DFT results

N₈Te₆ [R3̄, No. 148], ISPIN = 1
functional: r2SCAN
formation energy from the elements: 1.00 eV atom⁻¹

BaLa2PtO5 [P4/mbm]
functional: r2SCAN
formation energy from the elements: -2.90 eV atom⁻¹

Cu₂HgSnS₄ [I4̄2m, No. 121]
functional: r2SCAN+rVV10
formation energy from the elements: -0.39 eV atom⁻¹

La₃Co₄Si₄ [Immm, No. 71]
functional: r2SCAN
formation energy from the elements: -0.54 eV atom⁻¹

Ac6NpO12 [R-3]
functional: r2SCAN
formation energy from the elements: -3.62 eV atom⁻¹

Fe6AlGe [P4/mmm]
functional: r2SCAN
formation energy from the elements: -0.10 eV atom⁻¹

Ti3CrCo2 [Cmmm]
functional: r2SCAN
formation energy from the elements: -0.22 eV atom⁻¹

TbMoB4 [Pbam]
functional: HSE06
formation energy from the elements: -0.69 eV atom⁻¹

KGd₂CuS₄ [Cmcm, No. 63]
functional: r2SCAN
formation energy from the elements: -1.90 eV atom⁻¹

CdIn₃AsTe₄ [P1, No. 1]
functional: r2SCAN+rVV10
formation energy from the elements: -0.44 eV atom⁻¹

Ge4Se9 [Pca21]
functional: r2SCAN+D4
formation energy from the elements: -0.28 eV atom⁻¹

Ir₃₁Ge [Pm3̄m, No. 221], ISPIN = 1
functional: r2SCAN
formation energy from the elements: 0.02 eV atom⁻¹

CaPr₂Te₄ [I4̄2d, No. 122]
functional: r2SCAN+rVV10
formation energy from the elements: -1.77 eV atom⁻¹

Ba2YIrO6 [Fm-3m]
functional: r2SCAN
formation energy from the elements: -2.63 eV atom⁻¹

MgFeSiO4 [Pnma]
functional: r2SCAN+U
formation energy from the elements: -2.68 eV atom⁻¹

BaRu₂O₈ [C2/m, No. 12]
functional: r2SCAN
formation energy from the elements: -1.27 eV atom⁻¹

Hf₃Ge [P4₂/n, No. 86]
functional: r2SCAN
formation energy from the elements: -0.52 eV atom⁻¹

PdZnIn [Cmcm, No. 63]
functional: r2SCAN
formation energy from the elements: -0.45 eV atom⁻¹

Al48Ge11O94(CO2) [C2/m]
functional: r2SCAN
formation energy from the elements: -2.91 eV atom⁻¹

Ta₄CoNi [I422, No. 97]
functional: r2SCAN
formation energy from the elements: -0.22 eV atom⁻¹

Sr₄CuZnW₂O₁₂ [P4/m, No. 83]
functional: r2SCAN
formation energy from the elements: -2.60 eV atom⁻¹

Ti₂InN MAX phase
functional: r2SCAN
formation energy from the elements: -1.22 eV atom⁻¹

Sn₆GeO₈ [F4̄3m, No. 216]
functional: r2SCAN
formation energy from the elements: -1.45 eV atom⁻¹

Ca2FeIrO6 [P21/c]
functional: r2SCAN
formation energy from the elements: -2.09 eV atom⁻¹